Simulation summary

compound & space group & system & functional & remark & result \\
\hline
Fe3Co2Pt3Ni4 & Pm, No. 6 & - & HSE06 hybrid DFT & - & density of states within about 0.4 eV of the Fermi level 0.243 states/eV per atom; spin polarisation near the Fermi level -20.31 %; largest spin moment on one atom 3.526 μB \\
Hf4Zr4CN7 & Cm, No. 8 & - & HSE06 hybrid DFT & - & density of states within about 0.4 eV of the Fermi level 0.253 states/eV per atom \\
FeZrF6 & Fm-3m & O substituting for F, 4.17% O & r2SCAN meta-GGA & - & density of states within about 0.4 eV of the Fermi level 0.171 states/eV per atom; spin polarisation near the Fermi level -100 %; net spin moment of the cell 17 μB; largest spin moment on one atom 3.812 μB \\
Ti2ZnGa & P4/mmm, No. 123 & neutral gallium on the titanium site (Ga_Ti), 32-atom cell & BEEF-vdW & - & density of states within about 0.4 eV of the Fermi level 0.826 states/eV per atom \\
Ag2CuGa2 & I4mm, No. 107 & - & DFT (PBEsol) & doubtful: it relaxed to a cell whose proportions differ from the given one's by over 8% & density of states within about 0.4 eV of the Fermi level 0.308 states/eV per atom \\
ScRhCoIn & F-43m, No. 216 & silver atom occupying an indium lattice site (Ag_In), 1 in 8 & r2SCAN meta-GGA & - & density of states within about 0.4 eV of the Fermi level 0.412 states/eV per atom \\
AuAgIn4 & P4/mmm, No. 123 & - & MS1 & - & density of states within about 0.4 eV of the Fermi level 0.325 states/eV per atom \\
TaMoN & P4/nmm, No. 129 & manganese atom occupying a molybdenum lattice site (Mn_Mo), 1 in 8 & HSE06 hybrid DFT & - & density of states within about 0.4 eV of the Fermi level 0.255 states/eV per atom \\